Crystal	Symmetry	Functional	Result
Ga1 Pd2 Pt3 (11-20)	P6₃/mcm, No. 193	DFT (r2SCAN)	electron work function 5.24 eV
ZnTe, doped with 10^20.47 cm⁻³ As, grown at 1000 °C with anion share 0.22 and 10^−1 bar of hydrogen, annealed at 450 °C	-	r2SCAN	common logarithm of the number of holes per cubic centimeter 20.47; decimal logarithm of the solubility in atoms per cubic centimetre 20.49; solute supersaturation Δμ -0.0110 eV